DFT results

| Crystal | Case | Functional | Remark | Result |
|---|---|---|---|---|
| α-quartz SiO<sub>2</sub>(0001) with a geminal silanol density of 9.7 nm⁻² | etch step (*O)2SiF2 + PF3(g) → (*O)SiF3 + *OPF2 (PF3 breaking the Si-O back bond), simulation box with 1.44 nm² in-plane area | HSE06-D3(BJ)//r2SCAN+rVV10 | not checked against measurements | E<sub>ads</sub> of the reactant (negative if bound) -0.22 eV; reaction energy from separated reactants to product 1.80 eV; reaction energy from separated reactants to product at the most favorable site found 1.22 eV |
| H-terminated Si(111) (one H per surface Si atom) | etch step (*Si)3Si(NH2) + H2O(g) → (*Si)2Si(NH2)(OH) + *SiH (H2O breaking the Si-Si back bond), simulation box with 1.15 nm² in-plane area | HSE06-D3(BJ)//r2SCAN+rVV10 | not checked against measurements | E<sub>ads</sub> of the reactant (negative if bound) -0.29 eV; reaction energy from separated reactants to product 0.14 eV |